With r2SCAN + spin-orbit coupling, we obtain for Ac₄N₂Te₂S (C2/m, no. 12) a spin-splitting energy ΔE (VB) of 0.00 meV, a valence-band spin-splitting constant of 0.00 eV Å, a conduction-band spin splitting of 0.00 meV and a spin-splitting parameter α of the conduction band of 0.00 eV Å.
Calculations on Y₄Bi₂SbSe (P2/m, no. 10) with r2SCAN+rVV10 yield an ε1 at 633 nm of 9.6 and an Im(ε) at 633 nm of 9.8.
With r2SCAN, we obtain for the Mössbauer signal from 193Ir nuclei in Ti₂IrAl (F4̄3m, no. 216) an Ir isomer shift δ (vs. Ir metal) of 0.73 mm/s and a quadrupole splitting ΔEQ of Ir of 0.00 mm/s.
With r2SCAN, we obtain for Sc₄Rh₃Pd (R3̄m, no. 166) a bare conduction-electron plasma energy Ep of 5.04 eV, an energy of the lowest plasmon mode of 10.95 eV, a localized surface plasmon resonance quality factor −ε1/ε2 at 633 nm of 0.51, a solar absorptance of an opaque sample of 41 %, a light transmittance τv of a 10 nm layer of 47 % and a spectral width of the hyperbolic regime of 0.00 eV.
Calculations on NaBaScBr₆ (P3̄1c, no. 163) with r2SCAN+rVV10 yield a mean Bader atomic volume of sodium of 9.3 Å^3, a mean Bader atomic volume of barium of 28.9 Å^3, a mean Bader atomic volume of scandium of 10.4 Å^3 and a mean Bader atomic volume of bromine of 41.7 Å^3.
Calculations on CaPd₂Al₉ (I4₁/amd, no. 141) with r2SCAN yield a maximum ρλ over the transport axes of 27.7 ×10⁻¹⁶ Ω m².
With r2SCAN, we obtain for (H₃O)₂KAlF₆ (Pa3̄, no. 205) an electric field gradient (EFG) Vzz at potassium nuclei of 0.63 ×10²¹ V/m², a ηQ(K) of 0.00, a size of the K NMR quadrupolar coupling CQ of 0.914 MHz, a frequency of the uppermost K NQR line of 0.457 MHz, an electric field gradient (EFG) Vzz at aluminum nuclei of 0.127 ×10²¹ V/m² and a ηQ(Al) of 0.00.
Calculations on the Mössbauer signal from 99Ru nuclei in C₆H₅Cl₃KNO₅Ru (P1̄, no. 2) with r2SCAN+rVV10 yield a Ru isomer shift δ (vs. Ru metal) of -0.27 mm/s, a signed quadrupole coupling constant (QCC) of Ru of 0.26 mm/s, an electric field gradient (EFG) Vzz at ruthenium nuclei of 3.30 ×10²¹ V/m² and a ηQ(Ru) of 0.36.